Within DFT (r2SCAN), SnGeO4 in Pbcn is found to have a G of 118 GPa and a modulus of elasticity in tension of 302 GPa. Within DFT (r2SCAN), KZr5O2N4 in R-3m, #166 is found to have a G of 114 GPa and a modulus of elasticity in tension of 283 GPa. LiMgSbO4 in P4_122, #91 was studied in DFT (r2SCAN), where its G equals 58 GPa and its modulus of elasticity in tension equals 149 GPa. Within r²SCAN+rVV10, W7HgTeSe in P4/nmm is found to have a G of 43 GPa and a modulus of elasticity in tension of 110 GPa. InSiSe3 in P-31m, #162 was studied in r²SCAN+rVV10, where its G equals 19 GPa and its modulus of elasticity in tension equals 47 GPa. aluminum monoselenide in R3m, #160 was studied in r²SCAN+rVV10, where its G equals 19 GPa and its modulus of elasticity in tension equals 47 GPa. YSb5O14 in P2_1, #4 was studied in DFT (r2SCAN), where its G equals 85 GPa and its modulus of elasticity in tension equals 214 GPa. CoAu3Sb8 in R-3 was studied in DFT (r2SCAN), where its G equals 43 GPa and its modulus of elasticity in tension equals 110 GPa.